First-principles data

Within HSE06@PBE, AlBN2 (R3m) is found to have a calculated VBM–CBM gap of 4.43 eV.
Within PET-OMat-S (machine-learned potential), Ag$_{3}$Co$_{3}$Sn$_{2}$ (R-3m, No. 166) (remark: without LO-TO splitting) is found to have an ω$_{max}$(Γ) of 208 cm⁻¹.
AlInPSb (R3m, No. 160) was studied in PBEsol+D3(BJ), where its calculated VBM–CBM gap equals 0.00 eV.
Within PET-OMat-S (machine-learned potential), Cd$_{2}$LiPd$_{2}$Y$_{3}$ (R-3m, No. 166) (remark: without LO-TO splitting) is found to have an ω$_{max}$(Γ) of 349 cm⁻¹.